Computed values

Calculations on hexagonal TaW<sub>4</sub>C<sub>5</sub> (P6<sub>3</sub>/mmc) with r²SCAN yield a shear modulus of elasticity of 271 GPa and a modulus of elasticity of 658 GPa. Calculations on tetragonal VCuSi (P4/nmm) with LDA yield a shear modulus of elasticity of 86 GPa and a modulus of elasticity of 226 GPa. Calculations on monoclinic CsCuTiSeS<sub>2</sub> (P2<sub>1</sub>) with r2SCAN+rVV10 yield a shear modulus of elasticity of 13 GPa and a modulus of elasticity of 32 GPa. In experiments on La2CuO4 (Cmce), the shear modulus is 63 GPa (ceramic, corrected to zero porosity) and the Young's modulus is 161.1 GPa (ceramic, corrected to zero porosity). With r2SCAN+U+rVV10, we obtain for LTO La<sub>2</sub>CuO<sub>4</sub> a shear modulus of elasticity of 69 GPa and a modulus of elasticity of 177 GPa. Calculations on PrB4 (P4/mbm) with r²SCAN yield a shear modulus of elasticity of 160 GPa and a modulus of elasticity of 370 GPa. With r²SCAN, we obtain for LiSrYbAlSbSe2 (R-3m) a shear modulus of elasticity of 32 GPa and a modulus of elasticity of 79 GPa. With r2SCAN+rVV10, we obtain for tetragonal ordered Ta<sub>2</sub>Se<sub>0.5</sub>S<sub>0.5</sub> (P4mm) a shear modulus of elasticity of 60 GPa and a modulus of elasticity of 148 GPa. With r²SCAN, we obtain for ThNiGe (P63/mmc) a shear modulus of elasticity of 44 GPa and a modulus of elasticity of 117 GPa.